formula; system; functional; distance from the Ni atom to its nearest neighbour, Se (charge +1) [Å]
gamma-InSe; nickel in an interstitial position (Ni_i); HSE06; 2.47